Compound & Symmetry & Method & Result \\
\hline
SrWF6 & P-1 & r²SCAN+U & per-axis rms displacement of Sr atoms from equilibrium at 298 K 0.109 Å; per-axis rms displacement of W atoms from equilibrium at 298 K 0.097 Å; per-axis rms displacement of F atoms from equilibrium at 298 K 0.144 Å \\
Sr2Ca2BiSbO & I4mm & r²SCAN+rVV10 & per-axis rms displacement of Sr atoms from equilibrium at 298 K 0.102 Å; per-axis rms displacement of Ca atoms from equilibrium at 298 K 0.092 Å; per-axis rms displacement of Bi atoms from equilibrium at 298 K 0.090 Å; per-axis rms displacement of Sb atoms from equilibrium at 298 K 0.089 Å; per-axis rms displacement of O atoms from equilibrium at 298 K 0.104 Å \\
Ga4B6O15 & R3 & r²SCAN & per-axis rms displacement of Ga atoms from equilibrium at 298 K 0.066 Å; per-axis rms displacement of B atoms from equilibrium at 298 K 0.073 Å; per-axis rms displacement of O atoms from equilibrium at 298 K 0.079 Å \\
lead tetraborate & Pmn21 & r²SCAN & per-axis rms displacement of Pb atoms from equilibrium at 298 K 0.085 Å; per-axis rms displacement of B atoms from equilibrium at 298 K 0.059 Å; per-axis rms displacement of O atoms from equilibrium at 298 K 0.063 Å \\
Ba2La2O5 & Pnma & r²SCAN & per-axis rms displacement of Ba atoms from equilibrium at 298 K 0.108 Å; per-axis rms displacement of La atoms from equilibrium at 298 K 0.092 Å; per-axis rms displacement of O atoms from equilibrium at 298 K 0.125 Å \\
MgNi2O3 & P-3m1 & r²SCAN+U & per-axis rms displacement of Mg atoms from equilibrium at 298 K 0.064 Å; per-axis rms displacement of Ni atoms from equilibrium at 298 K 0.059 Å; per-axis rms displacement of O atoms from equilibrium at 298 K 0.066 Å \\
Nd3Te4 & I-43d & r²SCAN+rVV10 & per-axis rms displacement of Nd atoms from equilibrium at 298 K 0.118 Å; per-axis rms displacement of Te atoms from equilibrium at 298 K 0.101 Å \\
Mn5CrO12 & C2/m & r²SCAN+U+rVV10 & per-axis rms displacement of Mn atoms from equilibrium at 298 K 0.068 Å; per-axis rms displacement of Cr atoms from equilibrium at 298 K 0.078 Å; per-axis rms displacement of O atoms from equilibrium at 298 K 0.077 Å \\
vacancy-ordered double perovskite Cs2PtBr6 & Fm-3m & r²SCAN+rVV10 & per-axis rms displacement of Cs atoms from equilibrium at 298 K 0.154 Å; per-axis rms displacement of Pt atoms from equilibrium at 298 K 0.118 Å; per-axis rms displacement of Br atoms from equilibrium at 298 K 0.149 Å \\
B2 ZrRu & Pm-3m & r²SCAN & per-axis rms displacement of Zr atoms from equilibrium at 298 K 0.062 Å; per-axis rms displacement of Ru atoms from equilibrium at 298 K 0.060 Å \\
BaSr2(PO4)2 & R-3m & r²SCAN & per-axis rms displacement of Ba atoms from equilibrium at 298 K 0.086 Å; per-axis rms displacement of Sr atoms from equilibrium at 298 K 0.090 Å; per-axis rms displacement of P atoms from equilibrium at 298 K 0.072 Å; per-axis rms displacement of O atoms from equilibrium at 298 K 0.099 Å \\
niobium dioxide & P-1 & r²SCAN & per-axis rms displacement of Nb atoms from equilibrium at 298 K 0.065 Å; per-axis rms displacement of O atoms from equilibrium at 298 K 0.079 Å \\